Computed values

molybdenum disilicide [#139], phosphorus interstitial (P_{i}), in equilibrium with PH3 and H2 at 1 bar each, compound phases excluded
functional: r²SCAN
remark: not checked against measurements
log₁₀ solubility of P (P/host atomic ratio) at 100 °C: -75.7
log₁₀ solubility of P (P/host atomic ratio) at 400 °C: -41.5
log₁₀ solubility of P (P/host atomic ratio) at 800 °C: -25.5

HfSiO4 [I41/amd], Ti on Hf's site, charge -2, spin 1, about Cs symmetry, nucleus: Hf with 8 O at 2.06 to 2.36 Å, 3.51 Å from the atom with the most spin
functional: r²SCAN on HSE06 geometries
integrated spin magnetization in the atom's Voronoi volume: 0.007 electrons

isolated Cl adatom on single-layer MoTe2
functional: transition-state theory on rev-vdW-DF2 with r²SCAN+rVV10's prefactor
remark: the same calculation in r2SCAN+rVV10 missed its lab check on barriers; only a scale, as the barrier is under 3 kT
surface-diffusion hop rate per path, lowest-barrier direction, 25 °C: 7.6e+11 s⁻¹
surface-diffusion hop rate per path, lowest-barrier direction, 100 °C: 9.1e+11 s⁻¹
surface-diffusion hop rate per path, lowest-barrier direction, 250 °C: 1.1e+12 s⁻¹
surface-diffusion hop rate per path, lowest-barrier direction, 400 °C: 1.3e+12 s⁻¹

Si(100)-(2×1), with one NH2 and one H on each dimer, and every NH2 on the same side of the row, gain peak (mostly the antisymmetric C-H stretch of CH3 bonded to Si) in the infrared difference spectrum (after less before, reacting groups only, field normal to the surface, 20 cm-1 line width) of the step N-H* + SiMe3(NMe2) → N-SiMe3* + HNMe2, 1.2 nm² cell
functional: r²SCAN+rVV10
remark: not checked against measurements; the product may have lower forms
IR intensity increase ΔI per cell, as one line of the same peak height: 14 km/mol

gas-phase protolysis Ru(CH3)Cp(CO)2 + N2H4 → Ru(NH2NH)(CH3)(CO)2 + CpH
functional: ωB97X-D3(BJ)
r(Ru–C) of the reacting bond in the first reactant: 2.25 angstrom
Mayer bond order in reactant 1 of the Ru–C bond involved in the reaction: 1.84
Hirshfeld atomic charge on ruthenium in reactant 1: 0.33 e
bond distance d(H–N) (reactant 2, reacting bond): 1.02 angstrom
Mayer's bond order for the reacting hydrogen-nitrogen bond in the second-listed reactant: 0.99

the reaction Hf(NH3)Br2* → HfBr2* + NH3* on Hf/N-terminated HfN(100)
functional: harmonic transition-state theory on r²SCAN+rVV10//rev-vdW-DF2
remark: the same calculation in rev-vdW-DF2 missed its lab check on barriers
log10 of the forward rate constant in s⁻¹ at 200 °C: 4.3
log10 of the forward rate constant in s⁻¹ at 300 °C: 5.8
log10 of the forward rate constant in s⁻¹ at 400 °C: 6.9
log10(k_rev/s⁻¹) at 300 °C, per site at unit coverages: 5.3

Al-doped Si3Ge (P-4m2, 0.521% of Si sites substituted, 1.9×10²⁰ cm⁻³), ordered alloy, periodic neutral dopants, site beside 2 Si and 2 Ge, undoped r2SCAN lattice, site symmetry mm2, no SOC
functional: LAK on r²SCAN geometries
remark: the same calculation in HSE06 missed its lab check; another form is close in energy, and other methods may prefer it
computed change in E_g on adding as many holes to the undoped host in jellium: 0.004 eV
m*_h,opt of the undoped host at matched carrier density with jellium compensation: 0.329 mₑ
unscreened Drude plasma frequency of the pure host with equivalent jellium-compensated hole doping: 0.889 eV

gas-phase oxygen transfer Cu(hfac) + N2O → CuO(hfac) + N2, hfac: hexafluoroacetylacetonate
functional: PBE0-D3(BJ)//ωB97X-D3(BJ)
remark: the same calculation in ωB97M-V missed its lab check on transition metals' reaction enthalpies
Δ_rH(298 K): -15.3 kJ mol⁻¹

Si-Si bond cleavage in SiH(SiH3)2-SiH3 (a cluster model of silicon) by HF2⁻ in aqueous solution, 6 added explicit waters, c(etchant) = 1 mol/L, along the associative path
functional: ωB97M-V/SMD//B3LYP-D4
remark: this method missed its lab check; rough, as its top isn't a saddle
gas-phase electronic contribution to ΔG‡ at 25 °C: 104.6 kJ mol⁻¹
continuum solvation contribution to the Gibbs energy of activation at 25 °C: -21.1 kJ mol⁻¹
vibrational zero-point term in the activation Gibbs energy at T = 25 °C: -5.9 kJ mol⁻¹
thermal correction to ΔH‡ at 25 °C (ZPE not included): 6.2 kJ mol⁻¹
entropic component of the activation free energy (−TΔS, 25 °C): 40.0 kJ mol⁻¹

Ir(acac)(CO)2 adsorbed on Ir(111) precovered with 5.0 C2H5 per nm², 1.61 nm² cell, acac: acetylacetonate
functional: optB88-vdW//rev-vdW-DF2
remark: a rough estimate, and no saddle
ΔE_pen of the molecule through the layer, relative to the free gas-phase molecule: 0.74 eV

reaction Co(acac)2* → Co(acac)* + acac* on Co/Si-terminated CoSi(100) precovered with 14.1 Si per nm², 1.56 nm² cell, acac: acetylacetonate
functional: optB88-vdW//rev-vdW-DF2
remark: the same calculation in rev-vdW-DF2 missed its lab check on clean surfaces' barriers; the surface itself rearranges; DFT didn't follow the whole path
apparent activation barrier, referenced to the gas-phase reactant: -1.74 eV

amorphous SiO2 with 4.1 OH per nm², band of the C-H stretch of CH bonded to two C and Hf (5 modes per cell) at the reacting site before the step O-H* + (O)2Hf(C5H5)(NMe2)* → (O)3Hf(C5H5)* + HNMe2 (earlier: HfCp(NMe2)3 binds at O-H and loses NMe2 as HNMe2, then the grafted group loses NMe2 as HNMe2 to another O-H), 1.5 nm² cell
functional: rev-vdW-DF2
remark: not checked against measurements; one small patch, and a learned potential made the glass
out-of-plane IR intensity per cell: 0.2 km/mol

(31-43) twin boundary of MoP with the WC structure
functional: r²SCAN + Landauer transport
remark: this method missed its lab check on pure metals' clean boundaries
specific resistance: 1.93 fΩ m²
mean reflection coefficient for electrons: 56.4 %
areal Landauer conductance: 0.2924 ×10¹⁵ S/m²

beta-gallium oxide, molybdenum substitutional on gallium (Mo_{Ga}), fourfold-coordinated Ga site, charge +1, 2 unpaired electrons, without scattering by free carriers, 1×10²⁰ defects per cm³, averaged over crystal directions
functional: r²SCAN + T-matrix and Boltzmann transport
remark: this method missed its lab check on dopants that give free carriers; leaves out scattering by the defect's spin or reorientation
lattice thermal conductivity at 300 K with defect scattering from the mass difference only: 18.4 W/(m·K)

hafnium oxide [#29], oxygen–oxygen complex (O_{i}–O_{i}), charge -1, spin 1/2, about C1 symmetry, nucleus: O with 3 Hf at 2.03 to 2.29 Å, 4.03 Å from the atom with the most spin
functional: r²SCAN on HSE06 geometries
remark: this charge is never the stable one; the electron may be partly the host's own
oxygen-17 quadrupole coupling constant (QCC): 1.81 MHz
integrated spin magnetization in the atom's Voronoi volume: 0.032 electrons

MgF2 (bulk) [P42/mnm], etch reaction MgF2(s) + CH3CN(g) → MgF2(CH3CN)(g)
functional: r²SCAN+rVV10
energy change of the overall reaction per etched atom: 3.28 eV